DFT results

Q: What does r²SCAN give for cubic Cs2Ba2(CO3)3 (I213, cubic)?
A: The largest longitudinal e is 0.02 C/m², the largest longitudinal d is 0.8 pC/N, the largest shear d is 1.3 pC/N, the size of hydrostatic d is 0.0 pC/N, the largest longitudinal g is 10.9 mV m/N and the largest thickness coupling k2 is 0.0 %.

Task: estimate the r²SCAN result for orthorhombic Fe2Ni (Cmcm, orthorhombic).
Answer: mean on site force constant (Fe) 168 N/m and mean on site force constant (Ni) 140 N/m